r²SCAN+D3(BJ) predicts that CsRb2TaTe4 (#121) has a harmonic average of the effective mass of holes over crystal directions of 0.849 m0.
DFT-PBEsol predicts that Al2Ge4O11 (#2) has a harmonic average of the effective mass of holes over crystal directions of 3.075 m0.
DFT-r2SCAN predicts that ordered Cs0.5Rb0.5LiZnO2 (#21) (remark: doubtful) has a harmonic average of the effective mass of holes over crystal directions of 2.512 m0.
AM05 predicts that Cu2ZnI4 (#111) has a harmonic average of the effective mass of holes over crystal directions of 0.657 m0, a Voigt–Reuss–Hill shear modulus of 12.13 GPa, a polycrystalline Young's modulus (Hill) of 30.91 GPa, a C11 of 33.16 GPa and a C12 of 16.63 GPa.
DFT-r2SCAN predicts that ordered Mg0.5Cd0.25Zn0.25S (#156) has a harmonic average of the effective mass of holes over crystal directions of 0.644 m0.
LDA (VWN) predicts that half-Heusler HfPtGe has a harmonic average of the effective mass of holes over crystal directions of 0.308 m0.
WC predicts that ordered GaP0.25As0.5Sb0.25 (#121) has a harmonic average of the effective mass of holes over crystal directions of 0.070 m0.
DFT-PBEsol gives ordered Ba0.5Sr0.5SnSe2 (#10) (remark: doubtful) a harmonic average of the effective mass of holes over crystal directions of 0.288 m0.
r²SCAN+D3(BJ) predicts that CsRbHOCl (P1) (remark: doubtful) has a harmonic average of the effective mass of holes over crystal directions of 2.114 m0.
DFT-r2SCAN gives Rb2ZrF6 (rubidium hexafluorozirconate) (#225) (remark: doubtful) a harmonic average of the effective mass of holes over crystal directions of 7.097 m0.
r²SCAN+D4 gives InSbO3 (Pna21) a harmonic average of the effective mass of holes over crystal directions of 1.454 m0.
r²SCAN+D4 gives Zn6S4SeTe (#156) a harmonic average of the effective mass of holes over crystal directions of 0.325 m0.
DFT-HSE06 gives Na2TeCl4I2 (#87) (remark: doubtful) a harmonic average of the effective mass of holes over crystal directions of 0.199 m0.
r²SCAN+D3(BJ) gives KTlInTaSe4 (#23) (remark: doubtful) a harmonic average of the effective mass of holes over crystal directions of 0.903 m0.
DFT-r2SCAN gives MgCdZn4O6 (#25) a harmonic average of the effective mass of holes over crystal directions of 0.732 m0.
PBEsol+D3(BJ) predicts that ordered Cd0.25Hg0.5Zn0.25S (#160) has a harmonic average of the effective mass of holes over crystal directions of 0.153 m0.